First-principles data

At the r2SCAN+rVV10 level, rhombohedral K4BeP2 (R-3m, no. 166) shows a density of 1.71 g/cm³, an energy above competing phases of -55 meV/atom and a cohesive energy of 2.61 eV/atom.
At the DFT-r2SCAN level, GaAlP2 (P-4m2) shows a shear modulus of 54 GPa and a Young's modulus of 136 GPa.
At the DFT-HSE06 level, tetragonal HgBeSe2 (I-42d, no. 122) shows a calculated least direct gap of 1.90 eV.
According to DFT-r2SCAN, the (111) surface of Zr2WSi2 (P4/mbm) has a work function of 4.2 eV.
At the DFT-r2SCAN level, cubic Y4ZnGa3 (Im-3m, no. 229) shows a net moment of 0.0 μB/atom.
At the perturbation theory (r2SCAN) level, beta-calcium nitride shows an electronic permittivity, as AMSET was given it of 6.0.
According to DFT-r2SCAN, tetragonal HZO (103) (P-4m2, no. 115) has a surface energy of 1.4 J/m2.
According to DFT-HSE06, orthorhombic yttrium indium oxide has an electronic permittivity of 4.01, a lowest optical vibration at Γ of 55 cm⁻¹ and a highest vibration at Γ, with the longitudinal shift of 671 cm⁻¹.
According to r2SCAN+U, monoclinic NiMnP2O7 (C2, no. 5) has a largest atomic moment of 4.24 μB, a magnetisation of 0.00 T and a lead of parallel spins over the best other order of -3 meV per magnetic atom.
At the DFT-r2SCAN level, monoclinic Ca2P2Se6 (011) (P2_1/c, no. 14) shows a surface energy of 0.2 J/m2.
According to an optimally tuned hybrid with spin-orbit coupling, triclinic Bi4Ta2O11 (P-1, no. 2) has a calculated band gap of 4.1 eV.
According to DFT-r2SCAN, GdCu4Ga (Cmmm) has a density of 8.79 g/cm³, an energy above competing phases of -10 meV/atom, a cohesive energy of 4.04 eV/atom and a states at Fermi level of 0.43 per eV per atom.
At the DFT-r2SCAN level, monoclinic CaPrSi3 (11-1) (P2_1/m, no. 11) shows a work function of 3.4 eV.
At the DFT-r2SCAN level, monoclinic Pd5P2 (C2/c, no. 15) shows a phonon-limited resistivity at 300 K along the best direction in r2SCAN, with any correction for spin-orbit coupling of 69.32 μΩ cm.
According to Boltzmann equation in the hybrid HSE06, tetragonal Ba2ZnN2 (I4/mmm, no. 139) has a share of the lattice thermal conductivity that is tunnelling between modes at 300 K by the Boltzmann equation in HSE06 of 8.34 %, a ratio of the best direction's lattice thermal conductivity to the worst's at 300 K by the Boltzmann equation in HSE06 of 1.16, a lattice thermal conductivity in HSE06 at 300 K in the worst direction of 2.29 W/(m K), a mean width of the phonons, as a share of their frequency, at 300 K by the Boltzmann equation in HSE06 of 5.16 % and a mean lattice thermal conductivity at 300 K by the Boltzmann equation in HSE06 of 2.41 W/(m K).
At the PBE0 level, trigonal Sc4In2O9 (P-3c1, no. 165) shows an energy of formation of -3.0 eV/atom.
According to DFT-r2SCAN, the (111) surface of Sc2V3O8 (C2/m) has a surface energy of 1.3 J/m2.
According to DFT-r2SCAN, Hf2AuAl3 (R-3m) has a net moment of 0.1 μB/atom.
At the DFT-r2SCAN level, cubic Sc2Rh6B (Fm-3m, no. 225) shows a resistivity at 300 K of a square wire 8 nm wide in r2SCAN, with any correction for spin-orbit coupling of 22.7 μΩ cm, a Drude lifetime of the electrons at 300 K in r2SCAN, with any correction for spin-orbit coupling of 14.8 fs, a phonon-limited resistivity at 77 K by Ziman's formula in r2SCAN, with any correction for spin-orbit coupling of 1.64 μΩ cm, a plasma energy in r2SCAN, with any correction for spin-orbit coupling of 5.29 eV, a rise of the phonon-limited resistivity with temperature at 300 K in r2SCAN, with any correction for spin-orbit coupling of 0.371 % per K and a ratio of the highest to the lowest resistivity by direction in r2SCAN, with any correction for spin-orbit coupling of 1.00.
At the DFT-r2SCAN level, rhombohedral Sb3Te2 (R-3m, no. 166) shows an energy of formation of 0.0 eV/atom.
At the an optimally tuned hybrid (PBE-based, with a spin-orbit correction) level, orthorhombic Cd3Hf2O7 (Cmc2_1, no. 36) shows a calculated excess of the least direct gap over the band gap, by the optimally tuned hybrid of 0.00 eV.
According to DFT-r2SCAN, cubic Nb3Sb (Pm-3n, no. 223) has a spin polarisation of the current, negative for the minority spin of 0.00 %, a lowest plasma frequency of any direction of 2.37 eV, a highest plasma frequency of any direction of 2.37 eV, a resistivity times mean free path of 32.0 10⁻¹⁶ Ω m², a resistivity times mean free path, along the best axis of 32.0 10⁻¹⁶ Ω m² and a resistivity times mean free path, along the worst axis of 32.0 10⁻¹⁶ Ω m².
According to r2SCAN+rVV10, cubic Y4BiTe3 (Pm-3m, no. 221) has a net moment of 0.0 μB/atom.
According to DFT-r2SCAN, orthorhombic silicon monotelluride (Pnma, no. 62) has a volume of 28 Å³/atom.